First-principles data

Formula & Space group & Case & Theory & Remark & Result \\
\hline
ordered Ga$_{0.8}$Al$_{0.2}$Sb & R3m & p-type conduction & HSE06+SOC & - & peak thermoelectric power factor per relaxation time at 900 K for a thermopower magnitude of 100 μV/K or more 20 ×10¹⁰ W/(m K² s) \\
KLa2NbO6 & C2/m & electrons & r2SCAN+SOC & - & max. power factor/τ (T = 300 K) 7.4 ×10¹⁰ W/(m K² s); max. power factor/τ (T = 600 K) 12 ×10¹⁰ W/(m K² s); max. power factor/τ (T = 900 K) 14 ×10¹⁰ W/(m K² s) \\
SrCa5S6 & C2/m & holes & r2SCAN+SOC & - & max. power factor/τ (T = 300 K) 9.4 ×10¹⁰ W/(m K² s); max. power factor/τ (T = 600 K) 30 ×10¹⁰ W/(m K² s); max. power factor/τ (T = 900 K) 52 ×10¹⁰ W/(m K² s) \\
antiperovskite SnBa$_{3}$O & Pm$\bar{3}$m & p-type conduction & r2SCAN+SOC & The undoped crystal's own electrons and holes change the coefficient by 10 μV/K or more up to 10¹⁹ per cm³ at 300 K, up to 10²⁰ at 600 K and up to 10²⁰ at 900 K, and the second set's often at heavier doping and lower temperature too. Those values hang on the overlap, and on giving electrons and holes the same relaxation time. r2SCAN can close a real gap. HSE06 gives these bands a gap of 0.04 eV & peak thermoelectric power factor per relaxation time at 300 K for a thermopower magnitude of 100 μV/K or more 4.0 ×10¹⁰ W/(m K² s); peak thermoelectric power factor per relaxation time at 600 K for a thermopower magnitude of 100 μV/K or more 12 ×10¹⁰ W/(m K² s) \\
Ag4SiO4 & P42/n & electrons & r2SCAN+SOC & The undoped crystal's own electrons and holes change the coefficient by 10 μV/K or more up to 10¹⁸ per cm³ at 900 K, and the second set's often at heavier doping and lower temperature too. Those values hang on the gap, and on giving electrons and holes the same relaxation time. r2SCAN usually makes a gap too narrow. HSE06 gives these bands a gap of 1.84 eV & max. power factor/τ (T = 300 K) 3.9 ×10¹⁰ W/(m K² s); max. power factor/τ (T = 600 K) 11 ×10¹⁰ W/(m K² s); max. power factor/τ (T = 900 K) 19 ×10¹⁰ W/(m K² s) \\
olivine-type Al$_{2}$MgS$_{4}$ & - & electron transport & r2SCAN+SOC & - & max. power factor/τ (T = 300 K) 7.2 ×10¹⁰ W/(m K² s); max. power factor/τ (T = 600 K) 18 ×10¹⁰ W/(m K² s); max. power factor/τ (T = 900 K) 31 ×10¹⁰ W/(m K² s) \\
Sr$_{3}$Te$_{4}$O$_{11}$ & P$\bar{1}$ & electron transport & r2SCAN+SOC & - & max. power factor/τ (T = 300 K) 6.9 ×10¹⁰ W/(m K² s); max. power factor/τ (T = 600 K) 7.6 ×10¹⁰ W/(m K² s); max. power factor/τ (T = 900 K) 7.4 ×10¹⁰ W/(m K² s) \\
Bi2S3 & R-3c & holes & HSE06+SOC & - & max. power factor/τ (T = 300 K) 5.1 ×10¹⁰ W/(m K² s); max. power factor/τ (T = 600 K) 12 ×10¹⁰ W/(m K² s); max. power factor/τ (T = 900 K) 19 ×10¹⁰ W/(m K² s) \\
Y3CuGeS7 & P63 & holes & HSE06+SOC & - & max. power factor/τ (T = 300 K) 7.4 ×10¹⁰ W/(m K² s); max. power factor/τ (T = 600 K) 13 ×10¹⁰ W/(m K² s); max. power factor/τ (T = 900 K) 14 ×10¹⁰ W/(m K² s) \\
Cd$_{2}$SrP$_{2}$ & P$\bar{3}$m1 & p-type conduction & r2SCAN+SOC & - & max. power factor/τ (T = 300 K) 9.9 ×10¹⁰ W/(m K² s); max. power factor/τ (T = 600 K) 29 ×10¹⁰ W/(m K² s); max. power factor/τ (T = 900 K) 51 ×10¹⁰ W/(m K² s) \\
rocksalt MgO & - & p-type conduction & r2SCAN+SOC & - & max. power factor/τ (T = 300 K) 21 ×10¹⁰ W/(m K² s); max. power factor/τ (T = 600 K) 52 ×10¹⁰ W/(m K² s); max. power factor/τ (T = 900 K) 80 ×10¹⁰ W/(m K² s) \\
baddeleyite-type TiO$_{2}$ & - & electron transport & HSE06+SOC & - & max. power factor/τ (T = 300 K) 20 ×10¹⁰ W/(m K² s); max. power factor/τ (T = 600 K) 39 ×10¹⁰ W/(m K² s); max. power factor/τ (T = 900 K) 46 ×10¹⁰ W/(m K² s) \\